- PbZnTe2 (R3m): r2SCAN+D3(BJ) cell volume per atom 34.5 Å³/atom
- CaNiSi2 (P63/mmc), (11-20) surface, 5.8 Å film: HISS E_vac − EF 3.88 eV
- Y3Ag2Al7 (C2/m), Zn substituting for Al (6-fold site), 1 in 21: HISS density of states within about 0.4 eV of the Fermi energy 0.299 states/eV per atom
- triclinic CaPt₅Sb (P1̄), neutral vacant calcium site (VCa) (18-fold site), 42-atom cell, chemical potentials of the pure elements: HSE06 (remark: doubtful: it includes the strain energy of another functional's geometry) E_form 4.30 eV
- trigonal Hf₂SnS₆ (P3̄1m), two-dimensional crystal, 2 monolayers: TM valence band maximum below the vacuum level 6.65 eV
- monoclinic InGa₃As₂Sb₂ (C2), cadmium dopant on a gallium site (CdGa) (site 2 of 2), 1/12 substitution: PBEsol+D3 calculated occupied-unoccupied gap 0.000 eV
- rhombohedral La₂ZnCrO₆ (R3̄), (112̄0) surface, d_slab = 11.1 Å: r2SCAN valence band maximum below the vacuum level 5.14 eV
- TaNiGe (P-62m), neutral Ni-on-Ta antisite, 27-atom cell, from the pure elements: r2SCAN E_form 0.48 eV
- ZrCoZn (P-62m): HSE06 (remark: doubtful: it relaxed to a cell whose proportions differ from the given one's by over 8%) formation energy -0.10 eV atom⁻¹
- half-Heusler TiPtGe (F-43m), Co substituting for Ti, 1 in 8: PBEsol+SOC (remark: doubtful: the moment doesn't fit the electron count, so bands are partly filled on this k-mesh) total spin magnetic moment of the cell 3.788 μ_B, maximum spin magnetic moment on a single atom 2.141 μ_B, largest single-atom μ_orb (magnitude) 0.182 μ_B
- tetragonal InGa₂As₂Sb (I4̄m2), beryllium dopant on a gallium site (BeGa), 1/10 substitution: r2SCAN+D3(BJ) calculated largest energy gap near the Fermi level 0.292 eV, calculated occupied-unoccupied gap 0.000 eV
- Mg3YCu3 (P63/m), (0001) surface, 4.4 Å film: PBEsol E_surf 1.13 J/m^2
- SrSeO4 (I41/a), (001) surface, 12.1 Å film: HSE06 valence band maximum below the vacuum level 8.46 eV
- tetragonal Hf₅Bi₄ (I4/m): rMS-RPBEl density of states within about 0.4 eV of the Fermi energy 0.910 states/eV per atom
- tetragonal VFeGa (I4mm), (110) surface, d_slab = 18.1 Å: r2SCAN+rVV10 density of states within about 0.2 eV of the Fermi energy 0.696 states/eV per atom
- orthorhombic CsAgCl₂ (Cmcm), (001) surface, d_slab = 8.3 Å: LDA valence band maximum below the vacuum level 5.73 eV
- monoclinic Ru₅CuAl₆ (C2/m), silicon dopant on an aluminum site (SiAl) (next to 6 Al, 2 Cu and 6 Ru), 1/12 substitution: AM05 (remark: doubtful: it includes the strain energy of another functional's geometry) substitution energy E_sub -0.68 eV
- triclinic Hf₅Ti₂C₇ (P1̄), neutral interstitial carbon (Cᵢ), 42-atom cell, chemical potentials of the pure elements: vdW-DF3-opt2 (remark: doubtful: it includes the strain energy of another functional's geometry) E_form 2.42 eV
- hexagonal HfPdAs (P6̄2m), (101̄0) surface, d_slab = 5.7 Å: HSE06 calculated energy band gap 0.00 eV
- rhombohedral FeCu₂Al₄ (R3̄m), (112̄0) surface, d_slab = 10.2 Å: r2SCAN (remark: doubtful: the reference from which the result counts may be unsound) E_surf 1.41 J/m^2
- tetragonal ZnCdSn₆Te₈ (I4/mmm): PET-MAD-S 1.6 (machine-learned potential) ΘD (elastic) 191.7 K
- monoclinic Ca₃Pd₇Ag₂ (C2/m), neutral vacant palladium site (VPd) (6-fold site), 36 atoms/cell: r2SCAN+SOC density of states within about 0.4 eV of the Fermi energy 0.393 states/eV per atom
- orthorhombic FeCuIr₄Al₈ (Pmmm): r2SCAN crystallographic density Dx 9.042 g/cm³, average distance from each atom to its closest neighbor 2.513 Å, cell parameter a 5.828 Å, b lattice parameter 5.873 Å, c lattice constant 5.924 Å, mean interatomic distance between iron and its 8 nearest neighbouring atoms 2.489 Å
- orthorhombic Rh₂CoCu₂Al₅ (Amm2), (010) surface, d_slab = 6.3 Å: HSE06 net magnetization 0.12 μB/atom
- orthorhombic LiSb₃O₄Cl₂ (Amm2): PBEsol+D3 calculated energy band gap 1.72 eV
- tetragonal BaSrBiF₂ (I4mm): LDA (remark: doubtful: it includes the strain energy of another functional's geometry) formation energy -2.83 eV atom⁻¹
- cubic V₇Ru (Im3̄m), manganese dopant on a vanadium site (Mn_V) (next to 8 V), 1/28 substitution: r2SCAN cell parameter a 5.935 Å, doped-site bond distance d_avg, averaged over the 8 nearest neighbours 2.531 Å, atomic volume change ΔΩ/Ω0 -0.789 %
- Bi12SnO20 (I23): MACE-MPA-0+D3(BJ) (machine-learned potential) Voigt–Reuss–Hill shear modulus 32.44 GPa, E_VRH 81.22 GPa, C11 114.2 GPa, C12 24.75 GPa, C44 26.10 GPa, νH 0.252
- monoclinic TaNi₂S₃ (P2₁/m): HSE06+D3(BJ) (remark: doubtful: it includes the strain energy of another functional's geometry) formation energy -0.78 eV atom⁻¹
- trigonal Ir₂Cu₃Al₃ (P3m1), neutral vacant aluminum site (VAl) (9-fold site), 32 atoms/cell: HSE06 density of states within about 0.4 eV of the Fermi energy 0.270 states/eV per atom
- NpAsS (P4/nmm), neutral S-on-As antisite, 24-atom cell, from the pure elements: LDA (remark: doubtful: it includes the strain energy of another functional's geometry) E_form -0.52 eV
- monoclinic PdNiSn₄ (P2₁/c), (010) surface, d_slab = 7.0 Å: HSE03 (remark: doubtful: the cells may differ in a second way, such as a distortion that only some of them made, so their differences needn't come from the stated change) density of states within about 0.2 eV of the Fermi energy 0.224 states/eV per atom